Simulation summary

According to PBEsol, the neutral point defect V_Ga (site 2 of 4) in rhombohedral In3Ga4AlN8 in R3m, no. 160 (48 atoms per supercell, pure elements as reference) has a formation energy of 7.16 eV.

According to HSE06, the neutral point defect Cu_i in hexagonal CsIrS2 in P6_3/mmc, no. 194 (32 atoms per supercell, pure elements as reference) (remark: doubtful: it includes the strain energy of another functional's geometry) has a formation energy of 3.23 eV.

According to SevenNet-0 (machine-learned potential), a neutral V-on-Mo antisite (site 2 of 3) in Mo3VSe3Te5 in P3m1 (36-atom cell, from the pure elements) (remark: doubtful: it includes the strain energy of another functional's geometry) has a formation energy of 0.03 eV.

At the r²SCAN level, a neutral Nb vacancy in Mg4AlNbO8 in F-43m (56-atom cell, from the pure elements) shows a formation energy of 18.11 eV.

According to PBEsol, the neutral point defect Li_i in monoclinic Rb3As2 in C2/c, no. 15 (As-rich environment, 30 atoms per supercell) has a formation energy of -0.16 eV.

According to HSE06, the neutral point defect V_S (next to 1 Hg and 3 Zn) in monoclinic Hg2ZnSTe2 in Cm, no. 8 (36 atoms per supercell, pure elements as reference) (remark: doubtful: it includes the strain energy of another functional's geometry) has a formation energy of 1.61 eV.

According to HSE06, the neutral point defect v_Pd (site 5 of 5) in tetragonal VPd14Ga in P4/mmm, no. 123 (32 atoms per supercell, pure elements as reference) (remark: doubtful: it includes the strain energy of another functional's geometry) has a formation energy of 1.04 eV.

At the r²SCAN level, the neutral point defect V_C in tetragonal FeNi2InC in P4/mmm, no. 123 (30 atoms per supercell, pure elements as reference) (remark: not the ground state) shows a formation energy of 0.57 eV.

At the MACE-MPA-0 (machine-learned potential) level, the neutral point defect V_Mg (site 2 of 5) in hexagonal Mg15Si in P-6m2, no. 187 (Si-rich environment, 48 atoms per supercell) shows a formation energy of 0.80 eV.

At the HSE06 level, the neutral point defect V_C in tetragonal Si5CGe4 in I-4, no. 82 (40 atoms per supercell, pure elements as reference) (remark: doubtful: it includes the strain energy of another functional's geometry) shows a formation energy of 2.83 eV.

According to HSE06, a neutral Fe vacancy in Sc2FeAu in P4/mmm (32-atom cell, from the pure elements) (remark: doubtful: it includes the strain energy of another functional's geometry) has a formation energy of 0.19 eV.

At the PET-MAD-S 1.6 (machine-learned potential) level, the neutral point defect V_Hf (next to 3 Se and 3 Te) in a sheet of Hf2TiSe4Te2 (27 atoms per supercell, pure elements as reference) shows a formation energy of 5.72 eV.